{"formula": "MgFeMo2O8", "sg": "C2/m", "xc": "r²SCAN+U", "crystallographic density Dx [g/cm^3]": 4.14, "energy relative to competing phases [meV per atom]": 14}
{"formula": "Cs2CrF4", "sg": "P4/mmm", "xc": "r²SCAN+U", "volume per atom [Å^3/atom]": 24.9}
{"formula": "lithium aluminum nitride", "sg": "Pn-3m", "xc": "r²SCAN", "heat of formation [eV/atom]": -0.78, "experimental value": "Li3AlN2 (cubic, Ia-3): formation enthalpy = -567.8 kJ/mol (298 K, oxide melt solution calorimetry)"}
{"formula": "Rb2Zn2W3O12", "sg": "R3", "xc": "DD-r²SCANH with spin-orbit coupling", "computed VBM–CBM gap [eV]": 7.56}
{"formula": "La(OH)Se·2H2O", "sg": "Amm2", "xc": "r²SCAN+rVV10", "heat of formation [eV/atom]": -1.50}
{"formula": "CsSnIO6", "sg": "P312", "xc": "r²SCAN", "bulk elastic modulus [GPa]": 52}
{"formula": "Co2NiP", "sg": "I-4", "xc": "r²SCAN", "volume per atom [Å^3/atom]": 10.8}
{"formula": "K2AgBi", "sg": "Cmcm", "xc": "HSE", "magnetic moment [μ_B/atom]": 0.00}
{"formula": "SrZnSbH", "sg": "P63mc", "xc": "HSE", "volume per atom [Å^3/atom]": 22.0}
{"formula": "ScZr4Cl5", "sg": "P-1", "xc": "r²SCAN+D4", "crystallographic density Dx [g/cm^3]": 4.25, "energy relative to competing phases [meV per atom]": 9, "total density of states (TDOS) at EF [per eV per atom]": 0.19}
{"formula": "NiC2O4", "sg": "P21/c", "xc": "r²SCAN+U", "maximum local moment m_max [Bohr magnetons]": 1.70, "spontaneous magnetization [T]": 0.00, "min(E_non-FM) − EFM [meV per magnetic atom]": -18}
{"formula": "NdCuS2", "sg": "P21/c", "xc": "HSE", "remark": "4f levels left out", "computed min. direct gap [eV]": 2.07}